Computed values

When GaI3 (gallium triiodide) [No. 14] is calculated with r2SCAN+rVV10, the Ga phonon band center is 166 cm-1 and the I phonon band center is 76 cm-1. We ran r²SCAN on Ba3HfZr2O9 [No. 164] and found that its Ba phonon band center is 97 cm-1, its Hf phonon band center is 165 cm-1, its Zr phonon band center is 234 cm-1 and its O phonon band center is 364 cm-1. When Ba3CaIr2O9 [No. 164] is calculated with r²SCAN, the phonon band center is 295 cm-1, the Debye characteristic temperature from the first moment of the phonon spectrum is 566 K, the width of the widest forbidden frequency range between phonon bands is 136 cm-1, the vibrational zero-point energy is 54.9 meV atom⁻¹ and the gravimetric heat capacity at constant volume (298 K) is 0.313 J/g·K. When Na4BiIn3S8 [No. 166] is calculated with r²SCAN, the Na phonon band center is 149 cm-1, the Bi phonon band center is 88 cm-1, the In phonon band center is 111 cm-1 and the S phonon band center is 212 cm-1. When Ag4HgGe2S7 [No. 9] is calculated with r²SCAN, the Ag phonon band center is 66 cm-1, the Hg phonon band center is 52 cm-1, the Ge phonon band center is 200 cm-1 and the S phonon band center is 247 cm-1. We ran r2SCAN+rVV10 on Ag2HgGeTe2S2 [No. 5] and found that its Ag phonon band center is 71 cm-1, its Hg phonon band center is 55 cm-1, its Ge phonon band center is 188 cm-1, its Te phonon band center is 109 cm-1 and its S phonon band center is 242 cm-1. When half-Heusler HfPdSn is calculated with r²SCAN, the Hf phonon band center is 121 cm-1, the Pd phonon band center is 157 cm-1 and the Sn phonon band center is 144 cm-1. We ran r²SCAN on Na5Ho4Si4O16F [No. 82] and found that its Na phonon band center is 176 cm-1, its Ho phonon band center is 142 cm-1, its Si phonon band center is 603 cm-1, its O phonon band center is 473 cm-1 and its F phonon band center is 269 cm-1. We ran r2SCAN+U on stibivanite-2O (VSb2O5) and found that its V phonon band center is 356 cm-1, its Sb phonon band center is 159 cm-1 and its O phonon band center is 430 cm-1. We ran r2SCAN+rVV10 on CsLuCdTe3 [No. 63] and found that its Cs phonon band center is 53 cm-1, its Lu phonon band center is 83 cm-1, its Cd phonon band center is 102 cm-1 and its Te phonon band center is 99 cm-1. We ran r²SCAN on Mg2Pd [Fd-3m] and found that its Mg phonon band center is 218 cm-1 and its Pd phonon band center is 103 cm-1. When Fe2TiO5 (ferric titanate) [No. 15] is calculated with r2SCAN+U, the Fe phonon band center is 246 cm-1, the Ti phonon band center is 281 cm-1 and the O phonon band center is 435 cm-1. When C5H4CoNO3P [P21/c] is calculated with r2SCAN+rVV10, the N phonon band center is 740 cm-1, the H phonon band center is 1674 cm-1, the Co phonon band center is 212 cm-1, the C phonon band center is 852 cm-1, the P phonon band center is 614 cm-1 and the O phonon band center is 488 cm-1. We ran r2SCAN+rVV10 on HfTi2S6 [No. 162] and found that its Hf phonon band center is 108 cm-1, its Ti phonon band center is 196 cm-1 and its S phonon band center is 258 cm-1. We ran r2SCAN+rVV10 on AsF5 [P63/mmc] and found that its As phonon band center is 336 cm-1 and its F phonon band center is 343 cm-1. When AuIrS2 [No. 194] is calculated with r²SCAN, the Au phonon band center is 79 cm-1, the Ir phonon band center is 165 cm-1 and the S phonon band center is 361 cm-1. We ran r²SCAN on LiGeBO4 [No. 82] and found that its Li phonon band center is 392 cm-1, its Ge phonon band center is 304 cm-1, its B phonon band center is 839 cm-1 and its O phonon band center is 544 cm-1. We ran r2SCAN+U+rVV10 on CsMnBr3 [P63/mmc] and found that its Cs phonon band center is 48 cm-1, its Mn phonon band center is 144 cm-1 and its Br phonon band center is 97 cm-1. When SrCaSeS [No. 160] is calculated with r2SCAN+rVV10, the Sr phonon band center is 125 cm-1, the Ca phonon band center is 176 cm-1, the Se phonon band center is 131 cm-1 and the S phonon band center is 204 cm-1. When TlAuH2Cl8 [No. 2] is calculated with r2SCAN+rVV10, the Tl phonon band center is 79 cm-1, the Au phonon band center is 116 cm-1, the H phonon band center is 1091 cm-1 and the Cl phonon band center is 165 cm-1. When Sr3CaMn2O5S2 [No. 119] is calculated with r²SCAN, the Sr phonon band center is 133 cm-1, the Ca phonon band center is 196 cm-1, the Mn phonon band center is 283 cm-1, the O phonon band center is 382 cm-1 and the S phonon band center is 198 cm-1. We ran r²SCAN on InGa2AlO6 [No. 15] and found that its In phonon band center is 183 cm-1, its Ga phonon band center is 253 cm-1, its Al phonon band center is 386 cm-1 and its O phonon band center is 487 cm-1. We ran r²SCAN on KLi2BO3 [Pnma] and found that its K phonon band center is 121 cm-1, its Li phonon band center is 453 cm-1, its B phonon band center is 899 cm-1 and its O phonon band center is 449 cm-1. We ran r²SCAN on CuZn2GaSe4 [R3m] and found that its Cu phonon band center is 123 cm-1, its Zn phonon band center is 142 cm-1, its Ga phonon band center is 149 cm-1 and its Se phonon band center is 146 cm-1.